First-principles data

Compound; Case; Functional; Substitution energy E_sub [eV]
CsCl-type PdIn; Si_In center, 1 in 16; PET-MAD-S 1.6 (machine-learned potential); 0.6